Compound  Space group  Case  Theory  Average DOS within approximately ±0.2 eV of the Fermi level [states/eV per atom]
rock-salt HfN  Fm-3m  (001) surface, 4.5 Å film  r2SCAN  0.453
WMoN  I-4m2  -  r2SCAN  0.601